Simulation summary

clean Au(111) single-crystal surface, ordered monolayer of the carboxylic acid C3H6O2 (R-COOH → RCOO* + ½ H2, R = ethyl), coverage 3.92 molecules nm⁻², 2 per surface cell by optB88-vdW on rev-vdW-DF2 geometries (remark: this kind of calculation missed its lab check; such changes were mostly too negative; noisy by about 0.05 eV; without the herringbone reconstruction) -> overlayer-induced change in work function ΔW -0.82 eV
hydroxylated α-Al2O3(1-102), with 4.1 terminal OH and 4.1 bridging OH per nm², ordered monolayer of the silanetriol C8H20O3Si (O-H* + R-Si(OH)3 → O-Si(OH)2R* + H2O, R = octyl), 4.11 molecules per nm², 1 per cell by BEEF-vdW on rev-vdW-DF2 geometries (remark: this kind of calculation missed its lab check; such changes were mostly too negative; the silanes aren't cross-linked; protons moved, so the layer isn't quite the equation's product) -> coating-induced work function change Δφ from the vacuum level shift under flat-band conditions 0.96 eV
clean β-Ga2O3(010) slab, ordered monolayer of the sulfonic acid C18H38O3S (R-SO3H → RSO3* + H*, R = octadecyl, H* on a surface anion), coverage 1.46 molecules nm⁻², 1 per surface cell by optB88-vdW on rev-vdW-DF2 geometries (remark: this kind of calculation missed its lab check; such changes were mostly too negative) -> coating-induced work function change Δφ from the vacuum level shift under flat-band conditions -0.71 eV
bare Ru(0001), ordered monolayer of the amine C18H39N (R-NH2 → RNH2*, R = octadecyl), 5.29 molecules per nm², 1 per cell by rev-vdW-DF2 (remark: this kind of calculation missed its lab check; such changes were mostly too negative) -> overlayer-induced change in work function ΔW -3.21 eV
bare wurtzite ZnO(10-10), ordered monolayer of the carboxylic acid C12H25NO2 (R-COOH → RCOO* + H*, R = 11-aminoundecyl, H* on a surface anion), 3.98 molecules per nm², 2 per cell by BEEF-vdW on rev-vdW-DF2 geometries (remark: this kind of calculation missed its lab check; such changes were mostly too negative) -> coating-induced work function change Δφ from the vacuum level shift under flat-band conditions -1.70 eV
bare (110)-oriented NiAl surface, ordered monolayer of the carboxylic acid C13H23F3O2 (R-COOH → RCOO* + ½ H2, R = 12,12,12-trifluorododecyl), coverage 2.89 molecules nm⁻², 1 per surface cell by BEEF-vdW on rev-vdW-DF2 geometries (remark: this kind of calculation missed its lab check; such changes were mostly too negative) -> overlayer-induced change in work function ΔW -1.02 eV
clean Re(0001) single-crystal surface, ordered monolayer of the phosphonic acid C6H7O3P (R-PO(OH)2 → RPO3H* + ½ H2, R = phenyl), coverage 3.81 molecules nm⁻², 2 per surface cell by r²SCAN+rVV10 on rev-vdW-DF2 geometries (remark: this kind of calculation missed its lab check; such changes were mostly too negative) -> overlayer-induced change in work function ΔW -2.72 eV
clean Ir(111) single-crystal surface, ordered monolayer of the thiol C11H25NS (R-SH → RS* + ½ H2, R = 11-aminoundecyl), coverage 5.24 molecules nm⁻², 1 per surface cell by r²SCAN+rVV10 on rev-vdW-DF2 geometries (remark: this kind of calculation missed its lab check; such changes were mostly too negative) -> overlayer-induced change in work function ΔW -2.67 eV